K3P (P63/mmc): calculated and measured properties

### Lattice constant c
| source | value | notes |
|---|---|---|
| GGA-PBEsol | 9.97 Å | calculated |
| LDA | 9.704 Å | calculated |
| GGA-PBE | 10.13 Å | calculated |
| HSE | 10.07 Å | calculated |
| r²SCAN | 10.04 Å | calculated |
| lab | 10.05 Å | Na3As type |

### Lattice constant a
| source | value | notes |
|---|---|---|
| r²SCAN | 5.676 Å | calculated |
| HSE | 5.691 Å | calculated |
| GGA-PBEsol | 5.636 Å | calculated |
| GGA-PBE | 5.728 Å | calculated |
| LDA | 5.49 Å | calculated |
| lab | 5.69 Å | hexagonal |